Simulation summary

Task: estimate the GGA-PBEsol result for CdHgZnS3 (Cm).
Answer: bulk modulus 66 GPa

Q: What does PET-OMat-S+D3(BJ) (machine-learned potential) give for LiHgCl3 (C2/m) (remark: without LO-TO splitting)?
A: The highest zone-center phonon frequency is 311 cm-1.

Task: estimate the GGA-PBEsol result for Ni3Cu (P4/mmm) (remark: without LO-TO splitting).
Answer: highest zone-center phonon frequency 298 cm-1

Task: estimate the MACE-MPA-0 (machine-learned potential) result for BaRhSnGe2 (I4mm).
Answer: shear modulus (Hill average) 30.31 GPa, Young's modulus (Hill average) 79.59 GPa, elastic constant C11 112.6 GPa, elastic constant C12 45.13 GPa, elastic constant C13 52.77 GPa and elastic constant C33 111.8 GPa

Q: What does r²SCAN give for rhombohedral Ni3C?
A: The formation energy is 0.05 eV/atom.
In experiments on Ni3C (hexagonal, R-3c), the formation enthalpy is 0.0933 eV/atom (298 K).

Q: What does GGA-PBEsol give for Ga2Al2AsSb3 (R3m)?
A: The shear modulus (Hill average) is 30.62 GPa, the Young's modulus (Hill average) is 77.50 GPa, the elastic constant C11 is 99.37 GPa, the elastic constant C12 is 34.61 GPa, the elastic constant C13 is 29.54 GPa and the elastic constant C33 is 110.3 GPa.

Task: estimate the evGW0@r²SCAN result for tetragonal scheelite BiVO4 (I4_1/a) (under uniaxial strain of +2% in the [001] direction).
Answer: computed band gap 3.85 eV

Task: estimate the r²SCAN+D3(BJ)-ATM result for In3AlPSb3 (R3m).
Answer: formation energy -0.24 eV/atom

Task: estimate the r²SCAN result for LuZnGa3 (I4mm).
Answer: formation energy -0.34 eV/atom

Q: What does HSE give for La2ZnGa (P4/mmm)?
A: The density of states within about 0.2 eV of the Fermi level is 0.738 states/eV per atom and the mean Fermi velocity is 3.229 10⁵ m/s.

Q: What does GGA-PBEsol give for Fr2AgScBr2Cl4 (I4/mmm) (remark: doubtful)?
A: The mean electron effective mass is 0.58 m_e.

Q: What does r²SCAN give for Be5Se2Te3 (I-4m2) (external pressure of 6 GPa)?
A: The change in volume is -7.460 %.